Crystal  Space group  Functional  Result
Pd8Si2Te  #12  r2SCAN  states at the Fermi level per eV per atom of its element (Pd 4d) 0.23; states at the Fermi level per eV per atom of its element (Si 3p) 0.32; states at the Fermi level per eV per atom of its element (Te 5s) 0.063; states at the Fermi level per eV per atom of its element (Te 5p) 0.45
BiMgBa2Sb  #36  r2SCAN+rVV10 shifted to the HSE06 gap  calculated onset above band gap 0.18 eV; onset of direct absorption at 10 per μm 1.95 eV; direct absorption at 589 nm 18 per μm; efficiency of an ideal solar cell 0.5 μm thick by direct absorption 27.9 %